Sc2NiPdSb2 (Pm) by r2SCAN shifted to the HSE06 gap -> calculated absorption edge offset above E_g 1.01 eV, direct-transition absorption onset at α = 10 × 10⁴ cm⁻¹ 1.36 eV, α_direct at λ = 589 nm 34 per μm, ideal solar conversion efficiency of a 0.5 micron thick PV cell without phonon-assisted absorption 1.2 %
Na3Ag5Br8 (R-3m) by r2SCAN+rVV10 shifted to the HSE06 gap -> calculated absorption edge offset above E_g 1.72 eV, direct-transition absorption onset at α = 10 × 10⁴ cm⁻¹ 4.63 eV, α_direct at λ = 589 nm 0.00 per μm, ideal solar conversion efficiency of a 0.5 micron thick PV cell without phonon-assisted absorption 0.3 %
Ba3Al2Bi4 (C2/c) by r2SCAN+rVV10 shifted to the HSE06 gap -> calculated absorption edge offset above E_g 0.41 eV, direct-transition absorption onset at α = 10 × 10⁴ cm⁻¹ 1.38 eV, α_direct at λ = 589 nm 30 per μm, ideal solar conversion efficiency of a 0.5 micron thick PV cell without phonon-assisted absorption 20.1 %
CdAl4As4S (R3m) by r2SCAN shifted to the HSE06 gap -> calculated absorption edge offset above E_g 0.30 eV, direct-transition absorption onset at α = 10 × 10⁴ cm⁻¹ 3.55 eV, α_direct at λ = 589 nm 0.00 per μm, ideal solar conversion efficiency of a 0.5 micron thick PV cell without phonon-assisted absorption 10.9 %